Calculated properties

Compound; Symmetry; System; Theory; Remark; Result
Y2WO6; #19; (1 2 0) face; HSE06, as a correction to r²SCAN+rVV10; about 0.3 eV less on a face of like energy; "ionization energy (HSE06) 7.84 eV; depth of the HSE06 conduction band minimum below the vacuum level 2.83 eV"
rutile GeO2; -; (1 0 0) face; HSE06, as a correction to r²SCAN+rVV10; -; "ionization energy (HSE06) 9.57 eV; depth of the HSE06 conduction band minimum below the vacuum level 5.76 eV"
MgNiO3; #163; (0001) face; HSE06, as a correction to r²SCAN+rVV10; -; "ionization energy (HSE06) 9.29 eV; hybrid-functional (HSE06) electron affinity at the most stable facet 6.46 eV"
CsZn2AlTe4; #20; (0 1 0) face; HSE06, as a correction to r²SCAN+rVV10; -; "ionization energy (HSE06) 1.99 eV; hybrid-functional (HSE06) electron affinity at the most stable facet -0.12 eV"